Computed values

GeS<sub>2</sub> in the amorphous state, reaction Ge-S + HCl → Ge-Cl + H-S of one molecule with one Ge-S bond, product of attack on a representative 2.22 Å Ge–S bond, attacked Ge initially coordinated by 4 S, leaving S by 2 Ge at 106° to that bond by r²SCAN+rVV10 (remark: a learned potential made the glass) → Bader effective charge of the Ge being attacked 1.52 e, Bader charge of the leaving sulfur -0.31 e, AIM charge on the chlorine atom from the reactant molecule -0.53 e, partial charge (Bader) on the transferred H 0.01 e
GeSe in the amorphous state, reaction Ge-Se + H2O → Ge-OH + H-Se of one molecule with one Ge-Se bond, at one 2.47 Å bond picked as typical, with the attacked Ge bonded to 2 Se and 2 Ge, and the leaving Se to 3 Ge at angles of 111° and 116° to the bond, with the molecule beside it, before it reacts by r²SCAN+rVV10 (remark: a learned potential made the glass) → Bader effective charge of the Ge being attacked 0.56 e, Bader charge of the leaving selenium -0.64 e, AIM charge on the oxygen atom from the reactant molecule -1.26 e, partial charge (Bader) on the transferred H 0.59 e
GeSe<sub>2</sub> in the amorphous state, reaction Ge-Se + HF → Ge-F + H-Se of one molecule with one Ge-Se bond, product of attack on a representative 2.41 Å Ge–Se bond, attacked Ge initially coordinated by 4 Se, leaving Se by 2 Ge at 103° to that bond by r²SCAN+rVV10 (remark: a learned potential made the glass) → Bader effective charge of the Ge being attacked 1.31 e, Bader charge of the leaving selenium -0.09 e, AIM charge on the fluorine atom from the reactant molecule -0.76 e, partial charge (Bader) on the transferred H -0.05 e